Calculated properties

We ran optB88-vdW//rev-vdW-DF2 on CH$_3$C(CH$_2$)NCH(ads) → CH$_2$C(CH$_2$)NCH(ads) + H(ads) on NiSi(010) (Ni/Si termination, b < a < c) (remark: not checked against measurements) and found that its reaction energy for separately adsorbed reactants and products is 0.10 eV. When the reaction Si2H6* → 2 SiH3* on Si-terminated IrSi(011) (axes b < a < c) precovered with 2.5 CH2CHCH2 per nm² (lateral cell area: 1.57 nm²) is calculated with rev-vdW-DF2 (remark: not checked against measurements; it may split as it lands), the reaction energy for separately adsorbed reactants and products is -2.98 eV. We ran optB88-vdW//rev-vdW-DF2 on the reaction HCHO* → CH2* + O* on Rh(111) precovered with 1.9 (Cp) per nm² (1.57 nm² cell) (remark: not checked against measurements) and found that its reaction energy for separately adsorbed reactants and products is -0.16 eV. When HCHO* → CH$_2$* + O* on Ru(0001) with 1.3 1,5-cyclooctadiene molecules per nm² preadsorbed (1.59 nm² cell, cod: 1,5-cyclooctadiene) is calculated with r2SCAN+rVV10//rev-vdW-DF2 (remark: not checked against measurements), the reaction energy for separately adsorbed reactants and products is -1.17 eV.